We ran rev-vdW-DF2 on cubic CsO4Cl [F-43m] and found that its calculated band gap is 4.80 eV.

We ran HSE06@PBE on NaAsF4 [Cmcm] and found that its calculated band gap is 6.09 eV.

When SmSbTe [P4/nmm] ([110]–[001] shear strain: +0.75%) is calculated with HSE06, the calculated band gap is 0.00 eV.

When cubic perovskite CsHgF₃ (-1% biaxial strain parallel to (001)) is calculated with HSE06+D3(BJ), the calculated band gap is 2.41 eV.

We ran AM05 on Ag3Sb [P-6m2] (+1% biaxial strain in the (0001) plane) and found that its calculated band gap is 0.00 eV. As measured, unstrained Ag3Sb (phase not stated) has a band gap of 0 eV (metallic, no gap).

When brookite TiO2 [Pbca] (-1.6% biaxial strain in the (010) plane) is calculated with PBE0, the calculated band gap is 4.64 eV. Experimentally, unstrained TiO2 (brookite, Pbca) has a band gap of 3.2 eV (direct).

When ordered Cd₀.₅Zn₀.₅S [P6̄m2] (constrained to the HgZnS₂ lattice) is calculated with PBE, the calculated band gap is 1.00 eV.

When CrSi2 [P6422] is calculated with GW (G0W0 from PBE), the calculated band gap is 0.46 eV. When CrSi2 (P6422) is measured, the band gap is 0.35 eV (C40, single crystal).

We ran PBEsol on TiTa₂MoAl₈ [Imm2] and found that its calculated band gap is 0.00 eV.

When TiWNi₄ [C2/m] (+2% biaxial strain parallel to (010)) is calculated with r²SCAN, the calculated band gap is 0.00 eV.

We ran GFN1-xTB (tight binding) on ordered Ge₀.₂₅Si₀.₇₅ [P4̄m2] ((100)-plane biaxial strain: +2%, cell clamped out of plane) (remark: doubtful: the gap is so narrow that the bands may be crossed or inverted) and found that its calculated band gap is 0.14 eV.

When ordered In₀.₅Ga₀.₂₅Al₀.₂₅N [P1] (P1 ordering, 67% unlike pairs) is calculated with LDA, the calculated band gap is 0.59 eV.

We ran PBE on AlNO₄ [P2₁] and found that its calculated band gap is 5.59 eV.

We ran HSE06 on ordered In₀.₅Al₀.₅N [P3m1] and found that its calculated band gap is 1.25 eV. As measured, In0.5Al0.5N (alloy, wurtzite, P63mc) has an optical gap of 2.56 eV (film, sputtered on sapphire, degenerate n-type 10^20-10^21 cm-3, Burstein-Moss shifted).

When InGa3PAs3 [Pm] (-2.25% uniaxial strain along [010], other dimensions held) is calculated with revTPSS, the calculated band gap is 0.36 eV.

When In3Ga2AlN6 [Cm] (at 8 GPa) is calculated with HSE06@PBE, the calculated band gap is 1.79 eV.